We ran ωB97M-V/SMD//B3LYP-D4 on the eighth transition state in the aqueous oxidation of the Si-Sn bond of SiF3-SnH3 (a cluster model of SiGeSn) by HO2⁻ (3 further explicit waters, etchant at 1 mol/L, multistep oxidation; at this point: Sn-O forms, Si-Sn breaks and O-O breaks) and found that its Si–Sn(leaving group) Wiberg bond index is 0.57, its IAO atomic charge at the Si centre is 1.78 e and its intrinsic atomic orbital (IAO) charge of the departing tin is 0.34 e.

We ran r²SCAN+rVV10//rev-vdW-DF2 on NH2-covered Si-terminated PtSi(011) (cell axes b < a < c) (supercell area of 1.58 nm²) (remark: not checked against measurements; lies above a mixture of thinner and denser layers in rev-vdW-DF2) and found that its average formation energy per adsorbed species at 5.7 per square nanometre, relative to NH3 and H2 in the gas phase is -1.19 eV and its average formation energy per adsorbed species at 6.3 per square nanometre, relative to NH3 and H2 in the gas phase is -1.07 eV.

We ran ωB97M-V//ωB97X-D3(BJ) on gaseous ScH2(OH) (name: dihydrido(hydroxo)scandium) and found that its Sc 3d character of the excess-electron orbital in the relaxed anion is 42 %, its Sc 4s character of the excess-electron orbital in the relaxed anion is 26 %, its proportion of the added electron's orbital lying outside the occupied shells of the free atoms at the optimized anion geometry is 29 % and its root-mean-square radius of the excess electron's orbital at the optimized anion geometry is 2.2 angstrom.

When gaseous Ir(acac) (name: (acetylacetonato)iridium) is calculated with B2GP-PLYP-D3(BJ)//ωB97X-D3(BJ) (remark: not checked against measurements; a ground state's spin is unsure; not a one-electron transition, so may not be a spectrum's first strong band), the vertical detachment energy (VDE) of the anion is 1.41 eV.

When gaseous CFCl3⁻ (doublet, much stretched, anion of: trichlorofluoromethane) is calculated with ωB97X-D3(BJ), the Hirshfeld charge on C is -0.01 e, the Hirshfeld charge on F is -0.11 e, the minimum Hirshfeld charge on a single Cl atom is -0.63 e, the highest q_Hirshfeld among the Cl atoms is -0.12 e, the Hirshfeld Nα − Nβ for the C atom is 0.49 and the Hirshfeld Nα − Nβ for the F atom is 0.05.

When orthorhombic BaIrIn2 in Cmcm, orthorhombic (r2SCAN-relaxed structure, a < c < b) is calculated with HSE06 + Boltzmann transport with a constant relaxation time (remark: the same calculation in r2SCAN missed its lab check on Hall coefficients for a constant mean free path; a component's sign depends on the scattering that is assumed; so anisotropic that a polycrystal's value can lie far from the mean), the normal Hall coefficient at 295 K (low field along a, negative for n-type conduction) is 1.02 ×10⁻¹⁰ m³/C, the initial slope dρ_H/dB of the ordinary Hall resistivity for B ∥ b at 295 K (negative if electron-like) is 4.30 ×10⁻¹⁰ m³/C, the ordinary Hall coefficient R0 in the low-field limit (T = 295 K, H ∥ c, negative for electrons) is 3.42 ×10⁻¹⁰ m³/C and the orientationally averaged weak-field ordinary Hall coefficient at 295 K is 2.92 ×10⁻¹⁰ m³/C.

When Zn on Si's site next to interstitial Li in diamond cubic Si in Fd-3m (net spin 1 μB at charge 0 and 0 μB at charge -1) is calculated with HSE06, the (−1/0) thermodynamic transition level above the valence band edge is 0.24 eV and the (−1/0) thermodynamic transition level below the conduction band edge is 0.90 eV.

When interstitial H at the Si core of the Frank partial of vacancy type in hexagonal SiC in P63mc, hexagonal (4H, 1/4[0001] Burgers vector, ⟨11-20⟩ line, (0001) fault, lowest core configuration found, one defect per 12.3 Å of dislocation line) is calculated with HSE06 on r²SCAN geometries (remark: not checked against measurements), the ground-state charge of the core-segregated defect with EF at the middle of the band gap is 1 e, the most stable charge state in the bulk with the Fermi level at mid-gap is 1 e, the charge transition level ε(+1/0) at the dislocation core, relative to the bulk VBM is 1.67 eV, the charge transition level ε(0/-1) at the dislocation core, relative to the bulk VBM is 1.81 eV and the (+1/-1) transition level above the bulk valence band maximum for the defect in bulk material is 1.77 eV.